RuCdTeO6 in P-31c
functional: r2SCAN
mean Bader charge (Cd): 1.45 e
mean Bader charge (Ru): 1.91 e
mean Bader charge (Te): 3.31 e
mean Bader charge (O): -1.11 e

NiCoAs4 in P2/m
functional: r2SCAN
unscreened plasma energy of free electrons: 3.57 eV
least unscreened plasma energy over polarisations: 2.62 eV
lowest plasmon: 20.85 eV
sunlight absorbed by an opaque piece: 47 %
daylight through a 10 nm film: 15 %
width of hyperbolic range: 0.04 eV